First-principles data

Within HSE06 on r²SCAN geometries, an O atom (of a hydroxyl; neighbours Zn at 2.09 Å (which has 4 O), In at 2.19 Å (6 O), In at 2.34 Å (6 O); H at 0.986 Å; 0.99 Å from the defect) at interstitial H (charge +1; as a hydroxyl; nearest metals Zn at 2.4 Å, Zn at 2.4 Å, Zn at 2.6 Å, In at 2.6 Å and In at 2.9 Å) in amorphous In-Zn mixed oxide with a molar In-to-Zn ratio of 1:3 (remark: such values missed their lab check; a learned potential made the glass) is found to have an oxygen-17 quadrupolar coupling C_Q of -5.26 MHz and an electric field gradient asymmetry parameter of 0.45.

Within LAK on r²SCAN geometries, an O atom (bonded to 3 In; 2.20 Å from the defect) at interstitial H (charge +1; as a hydroxyl; nearest metals In at 2.6 Å, In at 2.6 Å, In at 3.0 Å, In at 3.4 Å and In at 3.4 Å) in amorphous In-Ga mixed oxide with a molar In-to-Ga ratio of 1:1 (remark: such values missed their lab check; a learned potential made the glass; the sign means little, as η is near 1) is found to have an oxygen-17 quadrupolar coupling C_Q of -2.64 MHz.

An O atom (bonded to 2 In and 2 Zn; to 1 In and 3 Zn without the defect; 2.86 Å from the defect) at an O vacancy (charge 0; the missing O was bonded to 1 In and 3 Zn; nearest metals Zn at 1.3 Å, Zn at 1.5 Å, Zn at 2.1 Å, In at 2.6 Å and In at 3.4 Å) in amorphous In-Zn oxide (In:Zn = 1:5) was studied in HSE06 on r²SCAN geometries (remark: such values missed their lab check; a learned potential made the glass; includes a lasting rearrangement of the glass), where its oxygen-17 quadrupolar coupling C_Q equals 5.12 MHz.

Within HSE06 on r²SCAN geometries, an O atom (bonded to 1 In, 1 Ga and 1 Zn; 2.93 Å from the defect) at an O vacancy holding one H (charge +1; as H on metal; the missing O was bonded to 1 In and 2 Zn; nearest metals Zn at 1.9 Å, Zn at 2.0 Å, In at 2.1 Å, In at 3.3 Å and Ga at 3.4 Å) in amorphous In-Ga-Zn-O (In:Ga:Zn = 3:1:2) (remark: such values missed their lab check; a learned potential made the glass; the sign means little, as η is near 1) is found to have an oxygen-17 quadrupolar coupling C_Q of -4.05 MHz.

Within LAK on r²SCAN geometries, an O atom (bonded to 4 In; 2.72 Å from the defect) at interstitial H (charge -1; as a hydroxyl; nearest metals Zn at 2.2 Å, In at 2.4 Å, In at 2.6 Å, Zn at 2.7 Å and Zn at 2.8 Å) in amorphous In-Ga-Zn-O (In:Ga:Zn = 2:1:3) (remark: such values missed their lab check; a learned potential made the glass; it may ionize in a larger cell; metals trap two of the electrons, and in HSE06 such forms are almost never as stable as charge +1) is found to have an oxygen-17 quadrupolar coupling C_Q of -1.05 MHz.

Within r²SCAN, an O atom (bonded to 3 In and 1 Zn at 1.93 to 2.32 Å) in amorphous In-Zn mixed oxide with a molar In-to-Zn ratio of 1:1 (quenched sample no. 7, free of defects) (remark: such values missed their lab check; a learned potential made the glass) is found to have an oxygen-17 quadrupolar coupling C_Q of -1.52 MHz and an electric field gradient asymmetry parameter of 0.62.

Within r²SCAN, an O atom (bonded to 2 In and 2 Zn at 1.94 to 2.35 Å) in amorphous In-Ga-Zn oxide (In:Ga:Zn = 2:3:1) (defect-free, quenched sample 4) (remark: such values missed their lab check; a learned potential made the glass) is found to have an oxygen-17 quadrupolar coupling C_Q of -3.16 MHz and an electric field gradient asymmetry parameter of 0.89.

Within r²SCAN, an O atom (bonded to 2 Ga and 1 Zn at 1.81 to 2.09 Å) in amorphous In-Ga-Zn-O (In:Ga:Zn = 1:4:1) (quenched sample no. 5, free of defects) (remark: such values missed their lab check; a learned potential made the glass) is found to have an oxygen-17 quadrupolar coupling C_Q of 4.43 MHz and an electric field gradient asymmetry parameter of 0.48.

An O atom (bonded to 3 Ga; to 2 Ga and 1 Zn without the defect; 3.98 Å from the defect) at an O vacancy (charge +2; the missing O was bonded to 2 Ga and 1 Zn; nearest metals Zn at 1.6 Å, Ga at 2.2 Å, Ga at 2.6 Å, Zn at 3.2 Å and Ga at 3.3 Å) in amorphous Ga-Zn oxide (Ga:Zn = 1:1) was studied in HSE06 on r²SCAN geometries (remark: such values missed their lab check; a learned potential made the glass; includes a lasting rearrangement of the glass), where its oxygen-17 quadrupolar coupling C_Q equals 4.95 MHz.

An O atom (bonded to 3 Ga at 1.83 to 1.93 Å) (the higher in coupling of 2 such) in amorphous Ga-Zn mixed oxide with a molar Ga-to-Zn ratio of 5:1 (quenched sample no. 8, free of defects) was studied in HSE06 on r²SCAN geometries (remark: such values missed their lab check; a learned potential made the glass), where its oxygen-17 quadrupolar coupling C_Q equals 5.76 MHz.

An O atom (bonded to 2 Ga and 1 Zn; 3.86 Å from the defect) at an O vacancy (charge +2; the missing O was bonded to 2 Ga and 1 Zn; nearest metals Ga at 2.1 Å, Zn at 2.1 Å, Ga at 2.5 Å, Zn at 2.8 Å and Ga at 3.1 Å) in amorphous Ga-Zn mixed oxide with a molar Ga-to-Zn ratio of 2:1 was studied in HSE06 on r²SCAN geometries (remark: such values missed their lab check; a learned potential made the glass; includes a lasting rearrangement of the glass), where its oxygen-17 quadrupolar coupling C_Q equals 5.46 MHz.

Within r²SCAN, an O atom (bonded to 3 Ga; 3.09 Å from the defect) at interstitial H (charge +1; as a hydroxyl; nearest metals Ga at 2.5 Å, Ga at 2.5 Å, Zn at 2.9 Å, In at 3.0 Å and In at 3.9 Å) in amorphous In-Ga-Zn-O (In:Ga:Zn = 1:2:1) (remark: such values missed their lab check; a learned potential made the glass) is found to have an oxygen-17 quadrupolar coupling C_Q of 4.05 MHz and an electric field gradient asymmetry parameter of 0.81.

Within HSE06 on r²SCAN geometries, an O atom (bonded to 4 In; 2.76 Å from the defect) at an O vacancy with one H 6.8 Å away (charge +1; as H on metal; the missing O was bonded to 2 In, 1 Ga and 1 Zn; the metals nearest to the vacant site are Zn at 1.9 Å, In at 1.9 Å, Ga at 2.3 Å, In at 2.5 Å and In at 3.4 Å) in amorphous In-Ga-Zn-O (In:Ga:Zn = 3:2:1) (remark: such values missed their lab check; a learned potential made the glass; includes a lasting rearrangement of the glass) is found to have an oxygen-17 quadrupolar coupling C_Q of 2.43 MHz.

An O atom (bonded to 3 In and 1 Zn; 3.56 Å from the defect) at interstitial H (charge -1; as H on metal; nearest metals In at 2.0 Å, In at 2.0 Å, Zn at 2.6 Å, Zn at 3.0 Å and Ga at 3.2 Å) in amorphous In-Ga-Zn oxide (In:Ga:Zn = 5:1:3) was studied in r²SCAN (remark: such values missed their lab check; a learned potential made the glass; usually not the lowest form at this charge), where its oxygen-17 quadrupolar coupling C_Q equals 2.33 MHz and its electric field gradient asymmetry parameter equals 0.73.

Within LAK on r²SCAN geometries, an O atom (bonded to 2 In and 2 Zn; 2.99 Å from the defect) at interstitial H (charge -1; as a hydroxyl; nearest metals Zn at 2.5 Å, In at 2.8 Å, Zn at 2.9 Å, Zn at 3.1 Å and In at 3.1 Å) in amorphous In-Zn mixed oxide with a molar In-to-Zn ratio of 1:2 (remark: such values missed their lab check; a learned potential made the glass; it may ionize in a larger cell; metals trap two of the electrons, and in HSE06 such forms are almost never as stable as charge +1) is found to have an oxygen-17 quadrupolar coupling C_Q of -3.58 MHz.

Within r²SCAN, an O atom (bonded to 3 Ga; 2.94 Å from the defect) at an O vacancy holding one H (charge +1; as H on metal; the missing O was bonded to 4 Ga; nearest metals Ga at 1.9 Å, Ga at 2.2 Å, Ga at 2.3 Å, Ga at 2.5 Å and Ga at 3.3 Å) in amorphous In-Ga oxide (In:Ga = 1:5) (remark: such values missed their lab check; a learned potential made the glass) is found to have an oxygen-17 quadrupolar coupling C_Q of 4.80 MHz and an electric field gradient asymmetry parameter of 0.40.

Within r²SCAN, an O atom (bonded to 3 In and 1 Zn; 2.73 Å from the defect) at an O vacancy holding two H (charge +2; as one H on metal and a hydroxyl; the missing O was bonded to 2 In and 2 Zn; nearest metals Zn at 2.2 Å, In at 2.2 Å, Zn at 2.3 Å, In at 2.6 Å and In at 2.9 Å) in amorphous In-Zn mixed oxide with a molar In-to-Zn ratio of 2:1 (remark: such values missed their lab check; a learned potential made the glass; includes a lasting rearrangement of the glass) is found to have an oxygen-17 quadrupolar coupling C_Q of 1.59 MHz and an electric field gradient asymmetry parameter of 0.72.

An O atom (bonded to 2 In and 1 Ga; 3.88 Å from the defect) at two interstitial H from a split H2 (charge 0; as one H on metal and a hydroxyl; the metals nearest to either H are Zn at 1.7 Å, Zn at 1.7 Å, Zn at 2.3 Å, Ga at 2.4 Å and Ga at 2.6 Å) in low-density a-InGaZnO₄ model with ρ = 5.53 g·cm⁻³ was studied in HSE06 on r²SCAN geometries (remark: such values missed their lab check; a learned potential made the glass), where its oxygen-17 quadrupolar coupling C_Q equals 6.11 MHz.

An O atom (bonded to 2 In and 1 Ga; 1.83 Å from the defect) at interstitial H (charge +1; as a hydroxyl; nearest metals Ga at 2.6 Å, In at 2.6 Å, In at 2.8 Å, In at 3.0 Å and In at 3.3 Å) in amorphous In-Ga-Zn oxide (In:Ga:Zn = 4:1:1) was studied in HSE06 on r²SCAN geometries (remark: such values missed their lab check; a learned potential made the glass; the structure isn't a minimum in HSE06; includes a lasting rearrangement of the glass; the sign means little, as η is near 1), where its oxygen-17 quadrupolar coupling C_Q equals -3.86 MHz.

Within LAK on r²SCAN geometries, an O atom (bonded to 3 In and 1 Ga; 2.81 Å from the defect) at interstitial H (charge -1; as a hydroxyl; nearest metals Ga at 2.4 Å, In at 2.7 Å, In at 2.8 Å, Ga at 2.8 Å and In at 3.0 Å) in amorphous In-Ga mixed oxide with a molar In-to-Ga ratio of 2:1 (remark: such values missed their lab check; a learned potential made the glass; it may ionize in a larger cell; metals trap two of the electrons, and in HSE06 such forms are almost never as stable as charge +1) is found to have an oxygen-17 quadrupolar coupling C_Q of 2.14 MHz.

Within HSE06 on r²SCAN geometries, an O atom (bonded to 3 In and 1 Zn at 2.05 to 2.35 Å) in amorphous In-Zn oxide (In:Zn = 5:1) (defect-free, quenched sample 7) (remark: such values missed their lab check; a learned potential made the glass) is found to have an oxygen-17 quadrupolar coupling C_Q of 1.99 MHz.

An O atom (neighbours Zn at 1.90 Å (which has 4 O), In at 2.15 Å (5 O), Zn at 2.17 Å (4 O), In at 2.20 Å (5 O); 2.13 Å from the defect) at an O vacancy holding one H (charge +1; as H on metal; the missing O was bonded to 2 In and 2 Zn; nearest metals Zn at 1.5 Å, In at 2.2 Å, In at 2.3 Å, Zn at 2.3 Å and Zn at 3.4 Å) in amorphous In-Ga-Zn-O (In:Ga:Zn = 3:1:1) was studied in r²SCAN (remark: such values missed their lab check; a learned potential made the glass), where its oxygen-17 quadrupolar coupling C_Q equals -1.55 MHz and its electric field gradient asymmetry parameter equals 0.26.

Within r²SCAN, an O atom (bonded to 3 Ga; 3.34 Å from the defect) at an O vacancy (charge +2; the missing O was bonded to 3 Ga; nearest metals Ga at 1.9 Å, Ga at 2.2 Å, Ga at 2.6 Å, In at 2.8 Å and Ga at 3.1 Å) in amorphous In-Ga oxide (In:Ga = 1:2) (remark: such values missed their lab check; a learned potential made the glass; includes a lasting rearrangement of the glass) is found to have an oxygen-17 quadrupolar coupling C_Q of 5.30 MHz and an electric field gradient asymmetry parameter of 0.12.

An O atom (bonded to 3 In and 1 Zn; 3.40 Å from the defect) at interstitial H (charge -1; as a hydroxyl; nearest metals In at 2.6 Å, Zn at 2.6 Å, Zn at 2.6 Å, In at 2.7 Å and In at 2.8 Å) in amorphous In-Ga-Zn oxide (In:Ga:Zn = 2:1:2) was studied in HSE06 on r²SCAN geometries (remark: such values missed their lab check; a learned potential made the glass; it may ionize in a larger cell; metals trap two of the electrons, and in HSE06 such forms are almost never as stable as charge +1), where its oxygen-17 quadrupolar coupling C_Q equals -3.75 MHz.